Computed values

Task: estimate the r2SCAN result for ordered ZrTe₁.₅Se₀.₅ (space group Cm, #8).
Answer: E_f -1.1 eV per atom

Q: What does r²SCAN+D4 give for Rb₂KOCl (space group Cmcm, #63)?
A: The E_f is -1.6 eV per atom.

When WO3 (yellow, P21/c) is measured, the formation enthalpy is -840 kJ/mol (298 K).
Q: What does LDA give for tetragonal tungsten trioxide (space group P4/nmm, #129)?
A: The E_f is -2.5 eV per atom.

Task: estimate the r2SCAN result for Ca₄IrCu (space group C2/c, #15).
Answer: E_f -0.2 eV per atom

Q: What does PBEsol give for Bi3AsS3 (space group P21/m)?
A: The E_f is -0.2 eV per atom.

Q: What does PET-MAD-S 1.6 (machine-learned potential) give for AlIn7 (space group P-6m2)?
A: The E_f is 0.1 eV per atom.

Q: What does PBEsol give for Cs₃ReO₄ (space group I-42m, #121)?
A: The E_f is -1.7 eV per atom.

Q: What does TM give for ordered CsPbI₁.₇₅Cl₁.₂₅ (space group Pm, #6) (remark: doubtful: it includes the strain energy of another functional's geometry)?
A: The E_f is -1.4 eV per atom.